DFT results

(103)-oriented tetragonal ZnAl2SnAs4 surface (I-42m)
functional: r2SCAN+rVV10
E_surf: 1.0 J/m^2

(210)-oriented cubic Cu3Mn2Ta2O12 surface (Pn-3)
functional: r2SCAN+U
remark: perhaps lowered by a distortion
E_surf: 1.6 J/m^2

Ti4AlC3 (P63/mmc), (10-12) surface
functional: r2SCAN meta-GGA
E_surf: 2.4 J/m^2

(10-14)-oriented hexagonal Sc3Hf2B4N3 surface (P6_3/mmc)
functional: r2SCAN meta-GGA
E_surf: 2.9 J/m^2

(11-24)-oriented hexagonal KBaPdTaO6 surface (P6_3mc)
functional: r2SCAN+rVV10
remark: may be polar
E_surf: 1.5 J/m^2

(114)-oriented tetragonal Ba2In2O5 surface (I4_122)
functional: r2SCAN meta-GGA
E_surf: 0.8 J/m^2

(001)-oriented tetragonal BaLa2Te4 surface (I-42d)
functional: r2SCAN+rVV10
E_surf: 0.7 J/m^2

(100)-oriented cubic Ti8Fe8Co15 surface (F-43m)
functional: r2SCAN meta-GGA
E_surf: 2.7 J/m^2

(114)-oriented tetragonal Mn9Cu2Al5 surface (P4mm)
functional: r2SCAN meta-GGA
E_surf: 1.6 J/m^2

(211)-oriented orthorhombic Sr11P6O2 surface (Ibam)
functional: r2SCAN meta-GGA
remark: perhaps lowered by a distortion
E_surf: 0.7 J/m^2

(CO2)2(SO3) (C2), (110) surface
functional: r2SCAN+rVV10
E_surf: 0.1 J/m^2

(001)-oriented orthorhombic SrCoAl4 surface (Cmcm), spin-paired calculation
functional: r2SCAN meta-GGA
remark: perhaps lowered by a distortion
E_surf: 0.9 J/m^2

LaAg35 (P4/mmm), (101) surface
functional: r2SCAN meta-GGA
E_surf: 0.9 J/m^2

(100)-oriented orthorhombic antiperovskite Ca3GeO surface (Pnma)
functional: r2SCAN meta-GGA
E_surf: 0.8 J/m^2

(101)-oriented orthorhombic GdAl surface (Pbcm)
functional: r2SCAN meta-GGA
E_surf: 1.2 J/m^2

SrIr2O6 (P-31m), (10-11) surface
functional: r2SCAN meta-GGA
E_surf: 0.9 J/m^2